Calculated properties

Cs₂Ca(TeO₃)₂ [#166] was studied in DFT (r2SCAN), where its conduction-band density-of-states effective mass equals 6.9 m₀, its N_C (300 K) equals 4.5e+20 cm⁻³, its ΔE to next CB equals 0.26 eV, its valence-band hole effective mass equals 4.6 m₀, its hole density-of-states effective mass equals 10 m₀ and its effective valence band density of states (300 K) equals 8.4e+20 cm⁻³.
Ni₅Al₂ [#66] was studied in DFT (r2SCAN), where its ε″ (interband, 0.5 eV) equals 105, its ε″ (interband, 0.75 eV) equals 62, its ε″ (interband, 1 eV) equals 46, its ε″ (interband, 1.25 eV) equals 38, its ε″ (interband, 1.5 eV) equals 31 and its ε″ (interband, 2 eV) equals 19.
RbMnGaF₆ [#149] was studied in r2SCAN+U, where its bulk/shear modulus ratio equals 2.59, its P-wave velocity V_P equals 3.96 km/s, its shear wave velocity equals 2.00 km/s, its mean sound velocity v_m equals 2.24 km/s, its Debye temperature equals 260 K and its κ_min equals 0.67 W/(m K).
BaLaZrN3 [P21/m] was studied in DFT (r2SCAN), where its m_h* normal to the bc plane equals 0.43 m₀, its m_h* (∥ c) equals 1.2 m₀ and its m*_h,b equals 5.1 m₀.
GeNb₃S₆ [#193] was studied in DFT (r2SCAN), where its bulk elastic modulus equals 69 GPa.
Ag5Al [C2/m] was studied in DFT (r2SCAN), where its average volume per atom equals 17 Å³ per atom.
Cs3SnF7 [P4/mbm] was studied in DFT (r2SCAN), where its ab-plane hole mass equals 2.5 m₀.
boron monoselenide [#42] was studied in r2SCAN+rVV10, where its calculated E_g equals 2.1 eV.
Ca₃Cu₄Si₂ [#12] was studied in DFT (r2SCAN), where its formation energy equals -0.3 eV per atom.
HfRuAl5 [P4/mmm] was studied in DFT (r2SCAN), where its first-neighbor distance r(Ru–Al) equals 2.48 angstrom, its shortest Al–Al distance equals 2.70 angstrom and its first-neighbor distance r(Hf–Al) equals 2.90 angstrom.
Pr₂ZnMnO₆ [#12] was studied in r2SCAN+U, where its m*_h,b equals 0.73 m₀, its hole effective mass at 4° from the c axis equals 1.0 m₀ and its valence-band hole effective mass at an angle of 4° to the reciprocal axis a* equals 17 m₀.
Within DFT (r2SCAN), ScCoGa₅ [#123] is found to have a mean interband ε″ (800–2500 nm) of 27.